A Hf atom (bonded to 3 N and 5 C) of intact adsorbed HfCp(NMe2)3 on bare, unpassivated NiSi(010) (space group No. 62, Pnma setting, b shortest) (adsorption density 0.44 nm⁻²) was studied in RPBE ΔSCF on r2SCAN+rVV10 geometries (remark: not checked against measurements; the thin slab distorts; the surface is metastable, as it has a lower form; less sure for a transition metal in a compound), where its core-level Hf 4f7/2 binding-energy shift (relative to Hf bonded to 3 N and 5 C in gaseous HfCp(NMe2)3, after adding the adsorbate-free surface's work function) equals 0.32 eV.

Zr at the Cu(111)/Ta-terminated rock-salt TaN(111) coincidence interface (0.72 nm² of interface per solute atom, surface cell ratio 13:9, relative rotation 13.9°, residual TaN strain -2.3% / -2.3%) was studied in r2SCAN meta-GGA (remark: this method missed its lab check; an idealized interface, with no sites tried inside the TaN; the partner has distorted; the conductor would break within itself first), where its ΔW_sep per solute atom (Rice-Wang), solute on the Cu fracture surface, negative for embrittlement equals 0.00 eV and its W_sep(segregated) − W_sep(clean), solute on the Cu free surface equals 0.00 J m-2.

Within PBEsol on HSE06 geometries, a pair made of a Hf atom occupying an In lattice site and a Mg atom occupying an In lattice site in cubic In₂O₃ (charge +1, spin 1/2, on the In site with 6 O at a mean 2.18 Å and the In site with 6 O at a mean 2.19 Å, about C1 symmetry, nucleus: Mg with 6 O at 2.12 to 2.20 Å, part of the defect, 2.18 Å from the atom with the most spin) (remark: the isotropic part lacks core polarization) is found to have a ²⁵Mg Fermi contact term a_iso of 1.78 MHz and a b(²⁵Mg) = (A∥ − a)/2 of -0.15 MHz.

Within r2SCAN+rVV10//rev-vdW-DF2, SiH3SiH2SiH2 adsorbed on Si-terminated IrSi(011) (axes b < a < c) precovered with 2.5 CH2CHCH2 per nm² (1.57 nm² surface supercell) (remark: the same calculation in rev-vdW-DF2 missed its lab check on clean surfaces; the layer rearranges into a higher form than its reference, and a lower one may exist; an adsorbate has partly split; an adsorbed state may be short-lived) is found to have a formation energy referenced to gas-phase SiH₄ and H₂ of -1.29 eV and a ΔΔE_ads vs. clean surface (positive = weaker binding) of 1.22 eV.

a short-circuited Pt(111)/Hf₀.₅Zr₀.₅O₂(111)/Pt(111) capacitor with the film in the ferroelectric Pca2_1 phase (6 cation planes thick, ordered alloy, fcc Pt strained to fit the film, abrupt single-domain model, polarization counted from cubic fluorite, with Y in place of all the outermost cations and 1/2 O removed for each outermost cation at its top interface, polarized toward the top interface, planes counted from the interface that the polarization points away from) was studied in r2SCAN+rVV10 (remark: not checked against measurements; an electrode reconstructed), where its average Bader charge of the cations in cation plane 1 equals 2.63 e, its average Bader charge of the cations in cation plane 2 equals 2.67 e, its average Bader charge of the cations in cation plane 3 equals 2.67 e, its average Bader charge of the cations in cation plane 4 equals 2.67 e, its average Bader charge of the cations in cation plane 5 equals 2.67 e and its average Bader charge of the cations in cation plane 6 equals 2.14 e.

the gas-phase dissociation YCl2(NEt2)⁻ (rearranged) → YCl2 + NEt2⁻ was studied in ωB97M-V//ωB97X-D3(BJ) (remark: not checked against measurements), where its E_diss at 0 K equals 4.07 eV.

Au in an interstitial position in cubic Sc₂O₃ (space group #206) was studied in r2SCAN meta-GGA (remark: the spin is unsure; a lower state may be missing), where its N_unpaired (q = +5) equals 0.0, its N_unpaired (q = +4) equals 1, its N_unpaired (q = +2) equals 1, its N_unpaired (q = +1) equals 0.0, its N_unpaired (q = -1) equals 0.0 and its Au site-projected magnetic moment inside the PAW augmentation sphere, defect charge +4 equals 0.29 μ_B.

Within optB88-vdW//rev-vdW-DF2, the reaction 2 MoOCl4(g) + 4 SiH3Cl(g) → MoSi2(s) + MoO2Cl2(g) + 2 SiCl2(g) + 3 Cl2(g) + 6 H2(g) (remark: this method missed its lab check, putting depositions too far uphill) is found to have a ZPE-uncorrected reaction energy (electronic energies only) of 7.75 eV, a reaction free energy at 200 °C with each gas at 1 bar of 3.99 eV, a reaction free energy at 300 °C with each gas at 1 bar of 3.29 eV and a reaction free energy at 400 °C with each gas at 1 bar of 2.58 eV.

C on N's site next to C on N's site in wurtzite AlN (space group P63mc) (charge -1, spin 1/2, about Cs symmetry, nucleus: C with 4 Al at 1.91 to 1.97 Å, part of the defect and with the most spin) was studied in HSE06 hybrid DFT, where its isotropic HFCC for ¹³C equals 36.9 MHz, its b(¹³C) (where A∥ = a + 2b) equals 36.6 MHz, its Voronoi spin population of the atom equals 0.385 electrons, its s-projected spin magnetization within the atom's PAW sphere equals 0.012 electrons and its p-orbital spin population in the atom's PAW sphere equals 0.209 electrons.

A pair made of a Si atom occupying a Hf lattice site and a vacant O site in ordered Hf₀.₅Zr₀.₅O₂ (space group #7) (2Hf+2Zr-coordinated O site (mean 2.19 Å), net spin polarization 1 μB in the +1 charge state and 0 μB in the 0 charge state, 0 state taken in its metastable configuration) was studied in DD-r2SCAN (remark: one charge is never the lowest (negative U); the host also self-traps holes; such values missed their lab check), where its full width at half maximum of the emission band at 0 K for hole capture at charge 0 equals 0.50 eV.

Within r2SCAN+rVV10, one CO molecule in glassy GeSe₂ (bottleneck of one cell, d(center–nearest atom) = 2.44 Å in the unperturbed host, guest–host d_min = 2.56 Å for C···Se) (remark: a learned potential made the glass; a lower path may be missing) is found to have a hop distance over the barrier of 3.9 Å, a max net atomic shift over the hop (glass atoms only) of 1.1 Å, a single-hop migration barrier from the shallower site (coarser settings) of 0.06 eV and an activation energy for that single hop out of the deeper well (coarser computational settings) of 0.66 eV.

Within r2SCAN+rVV10 on rescaled r2SCAN geometries, Br in an interstitial position in WN (space group #221) (most stable site, Br takes a site of N and pushes that atom out, Br next to 3 W and 7 N, host N/W displaced off the lattice sites, Br taken from HBr with release of H2) (remark: not checked against measurements; the lowest interstitial has a host atom off its site, which may take a high barrier to reach; in the undisturbed crystal it would dissolve less, bind to vacancies much more strongly and perhaps move faster; the small cell strains the interstitial, raising its energy) is found to have a solution energy E_sol excluding zero-point energy of 5.62 eV and an energy of solution corrected for zero-point vibrations using r2SCAN frequencies of 5.64 eV.

Within r2SCAN + Kubo-Greenwood on PBEsol geometries, randomly distributed substitutional Cl on Al sites in Ru2Al3 (space group I4/mmm, tetragonal) (6.0 defects per 100 lattice sites, i.e. 10% of the Al sublattice, static lattice, directionally averaged) is found to have a ρ_res of 264 uOhm cm and a residual resistivity per unit defect concentration of 44 μΩ cm per % of sites.

Within B2GP-PLYP-D3(BJ)//ωB97X-D3(BJ), the gas-phase dissociative electron attachment e⁻ + Cr(CO)4(PF3) → Cr(CO)4 + PF3⁻ (remark: not checked against measurements) is found to have a 0 K thermochemical threshold energy of 2.11 eV.

the reaction H2O2* → 2 OH* on Rh(111) precovered with 3.0 CH2CHCH2 per nm² (1.01 nm² cell) was studied in optB88-vdW//rev-vdW-DF2 (remark: the same calculation in rev-vdW-DF2 missed its lab check on clean surfaces' barriers), where its activation energy (Ea) relative to the adsorbed reactant state equals 0.02 eV and its reverse barrier height, Eb,rev, from products at infinite separation on the surface equals 2.75 eV.

Within binary-encounter-Bethe (BEB) theory on G0W0 levels//ωB97X-D3(BJ), gaseous In(OSiH3) (name: (siloxo)indium) (remark: not checked against measurements) is found to have a 70 eV total electron ionisation (EI) cross-section of 10.6 Å², a 100 eV total electron ionisation (EI) cross-section of 10.3 Å², a 200 eV total electron ionisation (EI) cross-section of 8.33 Å², a 500 eV total electron ionisation (EI) cross-section of 5.04 Å² and a 1000 eV total electron ionisation (EI) cross-section of 3.10 Å².